ωB97X-D3(BJ) gives the reactant complex of the gas-phase reaction Al(CH3CH(CH3)O)(CH3)2 + cyclo[OSiH2OSiH2] → Al(OSiH2OSiH2CH3)(CH3CH(CH3)O)(CH3) (singlet; second reactant: a molecular model of a siloxane ring of two Si; surface modeled: silica) a relative entropy at 298 K and 1 bar (vs. separated reactants) of -181.2 J/(mol K) and a Hirshfeld fragment charge (first reactant) of -0.21 e. ωB97X-D3(BJ) gives the reactant complex of the gas-phase ligand exchange Cu(iPr-amd) + AlH(CH3)2 → CuH + Al(iPr-amd)(CH3)2 (singlet; iPr-amd: N,N'-diisopropylacetamidinate) a relative entropy at 298 K and 1 bar (vs. separated reactants) of -210.6 J/(mol K), a copper–aluminum interatomic distance for the additional bond joining the reactants of 2.38 Å, a Mayer bond order of the additional Cu–Al bond between the two reactants of 0.29, a copper–carbon interatomic distance for the additional bond joining the reactants of 1.96 Å, a Mayer bond order of the additional Cu–C bond between the two reactants of 0.74 and a Hirshfeld fragment charge (first reactant) of 0.28 e.